Computed values

According to DFT (PBEsol), B at the symmetric tilt GB in hcp Ru with boundary plane (10-13) and tilt axis [1-210] (areal solute density 1.5 atoms/nm²) (remark: the same calculation in r2SCAN missed its lab check) has a segregation energy from its most stable site in bulk Ru (negative if bound) (most stable site) of -2.07 eV.